Calculated properties

Crystal	Space group	Functional	N(E) within ~0.2 eV of EF [states/eV per atom]	Fermi-surface average of vF [10⁵ m/s]
AgInSb	I4mm	rev-vdW-DF2	0.465	8.181